Simulation summary

At the DFT (r2SCAN) level, GaAs (F-43m) with Sc on 6.25% of the Ga sites (1.4×10²¹ cm⁻³) (periodic array of neutral dopants, at the undoped r2SCAN lattice, no spin-orbit coupling) (remark: not checked against measurements) shows a mean E − E_VBM of the Sc d level in the CB of 2.48 eV, a Sc d-band minimum in the conduction band (relative to EV) of 1.60 eV, an upper edge of the Sc d level in the conduction band relative to the VBM of 4.24 eV, an occupancy of the Sc d level in the conduction band of 0.0 % and a Sc weight (Sc d level in CB) of 46 %.